A v_{Pt}× center (site 4 of 4) in ZrTi2Pt9 (space group No. 123) (24-site supercell, all Δμ = 0 relative to the elemental phases) was studied in DFT (r2SCAN), where its defect formation enthalpy ΔH_f equals 1.9 eV.
W5Mo3 (space group No. 25) was studied in DFT (r2SCAN), where its density of electronic states g(E) within roughly 0.4 eV on either side of the Fermi level equals 0.482 states/eV per atom.
Within r²SCAN+SOC, a Zn_{Al} center in FeSi-type PdAl (sublattice concentration 1/16) is found to have a density of electronic states g(E) within roughly 0.4 eV on either side of the Fermi level of 0.289 states/eV per atom.
Within r²SCAN+D3(BJ), an isolated sheet of Mo2S2SeTe (space group No. 8) (2 layers thick) is found to have a m_e* of 0.55 m₀.
A (100)-oriented surface of ZrNbSn (space group No. 139) (slab thickness = 8.0 Å) was studied in rMS-RPBEl, where its density of electronic states g(E) within roughly 0.2 eV on either side of the Fermi level equals 1.221 states/eV per atom.
Sn substituting for Ta in monoclinic LaTaO4 (space group P21/c) (25% Sn) was studied in hybrid DFT (HSE06), where its calculated largest gap near E_F equals 3.579 eV, its calculated energy gap between occupied and unoccupied states equals 1.688 eV, its total magnetization of the cell equals 1 μ_B and its highest spin magnetic moment among all atomic sites equals 0.788 μ_B.
Within hybrid DFT (HSE06), the (110) surface of FeCo2 (space group C2/m) (3.4 Å film) (remark: doubtful: it includes the strain energy of another functional's geometry) is found to have a specific surface energy of 2.4 J/m2.
Ca6SnSiO2 (space group Pmma) was studied in DFT (r2SCAN), where its enthalpy of formation equals -1.7 eV/atom.
Ga4AlAs5 (space group No. 82) was studied in hybrid DFT (HSE06), where its calculated lowest direct bandgap equals 1.590 eV. As measured, Al0.2Ga0.8As (alloy, F-43m) has a band gap of 1.76 eV (film, low temperature, -400 mV bias, photocurrent onset).
A (101)-oriented surface of tetragonal scheelite bismuth orthovanadate (slab thickness = 14.0 Å) was studied in HISS, where its valence band maximum below the vacuum level equals 7.3 eV.
Within BEEF-vdW, Ti2Ag5 (space group No. 139) is found to have a calculated band gap of 0.0 eV.
Within MACE-MPA-0 (machine-learned potential), a (11-20)-oriented surface of VWAl (space group No. 156) (slab thickness = 8.7 Å) is found to have a specific surface energy of 2.2 J/m2.